DFT results

Crystal	Case	Theory	Remark	log10(R_Mo(110)/R_ZrO2) for uptake at 250 °C
bare Mo(110) versus hydroxylated monoclinic ZrO2(-111), with 4.5 bridging OH per nm²	initial uptake of MoO2Cl2 after the inhibitor bis(dimethylamino)dimethylsilane (100 Pa; a layer with a one-molecule gap in each cell wherever it stays), precursor at 10 Pa	transition-state theory on r²SCAN+rVV10 (no better than guessing on published processes)	this method missed its lab check on sticking probabilities; first steps on ideal surfaces, not a film's selectivity; this approach missed its lab check on selectivity; uptake on Mo(110) is rough	0.0